[vdW-DF-C09] MgZn2O3 (P3m1), -1.5% biaxial strain in the (0001) plane: hole effective mass (harmonic mean over directions) = 0.816 m_0